{"formula": "SrMgTe2", "sg": "P4/mmm", "xc": "GGA-PBEsol", "GH [GPa]": 23.50, "Young's modulus (Voigt–Reuss–Hill average) [GPa]": 58.98, "elastic tensor component C11 [GPa]": 71.01, "elastic tensor component C12 [GPa]": 34.01, "elastic tensor component C13 [GPa]": 15.36, "elastic tensor component C33 [GPa]": 89.88}